Simulation summary

We ran PBEsol on CaMg5La4 in P2/m, No. 10 and found that its crystallographic density Dx is 4.058 g cm⁻³, its nearest-neighbor distance averaged over all atoms is 3.295 Å, its a-axis lattice constant is 5.986 Å, its lattice constant b is 3.498 Å, its lattice parameter c is 14.15 Å and its lattice angle β of the conventional cell is 97.91 degrees.

When Ga3NPAs in Imm2, No. 44 is calculated with r2SCAN, the crystallographic density Dx is 5.157 g cm⁻³, the nearest-neighbor distance averaged over all atoms is 2.214 Å, the a-axis lattice constant is 3.702 Å, the lattice constant b is 3.704 Å, the lattice parameter c is 15.46 Å and the average distance from the Ga site to the atoms in its nearest-neighbour shell is 2.219 Å.